First-principles data

[LDA on r2SCAN+rVV10 geometries] a shorted capacitor of polar (Pca21) ZrO2 (111) between Ru(0001) electrodes, 6 cation planes thick, hcp Ru strained to fit the film, abrupt single-domain model, polarization counted from cubic fluorite, polarized from bottom to top, with one O vacancy just under cation plane 3 from the bottom (by its place in the cubic fluorite), on a site that is threefold in the bulk, one per 46 Å², neutral cell (remark: not checked against measurements; includes a change in the film far from the defect): ΔE_vac (ref. O2, 0 K, uncorrected) = 6.21 eV
[PBEsol with a finer k-mesh on r2SCAN+rVV10 geometries] short-circuited MIM structure (insulator: wurtzite AlN(0001), electrodes: CoAl(110)), 8 cation planes thick, CsCl-type CoAl strained to fit the film, abrupt single-domain model, polarized from bottom to top, with one N vacancy in the outermost layer at the bottom interface, one per 42 Å², neutral cell (remark: not checked against measurements): ΔE_vac (ref. N2, 0 K, uncorrected) = 2.71 eV
[PBEsol with a finer k-mesh on r2SCAN+rVV10 geometries] parallel-plate capacitor of wurtzite-type AlN(0001) with both Al(111) plates grounded, 8 cation planes thick, fcc Al strained to fit the film, abrupt single-domain model, polarized from bottom to top, with one N vacancy in the layer of cation plane 7 from the bottom, one per 58 Å², neutral cell (remark: not checked against measurements; an electrode reconstructed): ΔE_vac (ref. N2, 0 K, uncorrected) = 4.88 eV